Computed values

## CaScPt$_2$Ga in #119
r2SCAN results
magnitude of the Sc quadrupole coupling constant: 11.0 MHz
highest NQR transition frequency for Sc: 2.35 MHz
V$_{zz}$(Ga): 2.75 ×10²¹ V/m²
EFG asymmetry (Ga): 0.00
magnitude of the Ga quadrupole coupling constant: 11.4 MHz
highest NQR transition frequency for Ga: 5.69 MHz

## Cu2InAlTe4 in I-42m
r2SCAN+rVV10 results
magnitude of the In quadrupole coupling constant: 19.4 MHz
highest NQR transition frequency for In: 3.24 MHz
V$_{zz}$(Al): -0.37 ×10²¹ V/m²
EFG asymmetry (Al): 0.00
magnitude of the Al quadrupole coupling constant: 1.30 MHz
highest NQR transition frequency for Al: 0.389 MHz

## Dy$_2$BiO$_2$ in #139
r2SCAN results
magnitude of the O quadrupole coupling constant: 0.631 MHz
highest NQR transition frequency for O: 0.189 MHz

## ScPt$_2$Zn$_3$ in #191
r2SCAN results
magnitude of the Zn quadrupole coupling constant: 25.6 MHz
highest NQR transition frequency for Zn: 7.31 MHz

## CuNiF$_5$ in #71
r2SCAN+U results
magnitude of the Ni quadrupole coupling constant: 36.1 MHz
highest NQR transition frequency for Ni: 18.1 MHz

## Sr$_2$Ni$_2$Zn in #166
r2SCAN+rVV10 results
magnitude of the Ni quadrupole coupling constant: 16.3 MHz
highest NQR transition frequency for Ni: 8.13 MHz
V$_{zz}$(Zn): 7.88 ×10²¹ V/m²
EFG asymmetry (Zn): 0.00
magnitude of the Zn quadrupole coupling constant: 23.3 MHz
highest NQR transition frequency for Zn: 6.98 MHz

## C$_2$H$_{20}$CdN$_6$O$_{12}$S$_2$ in #2
r2SCAN+rVV10 results
magnitude of the S quadrupole coupling constant: 1.31 MHz
highest NQR transition frequency for S: 0.747 MHz

## HgGe$_2$S$_2$ in #166
r2SCAN+rVV10 results
magnitude of the S quadrupole coupling constant: 8.32 MHz
highest NQR transition frequency for S: 4.16 MHz

## Zr$_3$Ru$_2$Zn in #123
r2SCAN results
magnitude of the Zn quadrupole coupling constant: 9.23 MHz
highest NQR transition frequency for Zn: 2.77 MHz

## Sr$_2$Pd$_4$Ga$_3$Bi in #115
r2SCAN results
magnitude of the Bi quadrupole coupling constant: 375 MHz
highest NQR transition frequency for Bi: 62.6 MHz

## C3H8ON2 in Fdd2
r2SCAN+rVV10 results
magnitude of the N quadrupole coupling constant: 4.61 MHz
highest NQR transition frequency for N: 3.80 MHz

## Nb2Cr in I4/mmm
r2SCAN results
magnitude of the Cr quadrupole coupling constant: 0.562 MHz
highest NQR transition frequency for Cr: 0.281 MHz